Simulation summary

α-quartz silicon(IV) oxide, B–Na defect pair (B_Si–Na_i), most stable configuration of each charge state
functional: HSE
remark: not checked against measurements
change in defect formation energy at -1.5% volumetric strain under hydrostatic deformation, charge state 0: -12 meV
change in defect formation energy at +1.5% volumetric strain under hydrostatic deformation, charge state 0: 19 meV
formation enthalpy change of the defect in charge state 0 with -2% equibiaxial strain in the (001) plane: 42 meV
formation enthalpy change of the defect in charge state 0 with +2% equibiaxial strain in the (001) plane: 10 meV
strain-induced shift in formation energy for the lowest-energy defect orientation, uniaxial stress along [100], -1% strain, q = 0: -29 meV
strain-induced shift in formation energy for the lowest-energy defect orientation, uniaxial stress along [100], +1% strain, q = 0: -21 meV